Computed values

Formula, Symmetry, Method, Main component Vzz of the EFG tensor at Ti [×10²¹ V/m²], Titanium electric field gradient (EFG) asymmetry parameter, Magnitude of the Ti quadrupole coupling constant [MHz], Ti NQR frequency ν_NQR (highest line) [MHz], Main component Vzz of the EFG tensor at Nb [×10²¹ V/m²], Niobium electric field gradient (EFG) asymmetry parameter
TiTa3Nb2 intermetallic, "Cmmm, No. 65", DFT (r2SCAN), -0.93, 0.12, 5.58, 1.19, -1.93, 0.38